With HSE06 (partly with r²SCAN force constants) + T-matrix and Boltzmann transport, we obtain for a Ge_C center in beta-SiC (defect density 1e20 cm-3, +2 charge state, 2 unpaired spins, electron-phonon scattering not included) (remark: the same calculation in r2SCAN missed its lab check on dopants that give free carriers; the defect's scattering is probably a little low; leaves out scattering by the defect's spin or reorientation; may not be converged in the phonon mesh; rough, as its electronic state depends on the k-points) a lattice thermal conductivity at 300 K (with only the defect's force-constant change) of 253 W/(m K).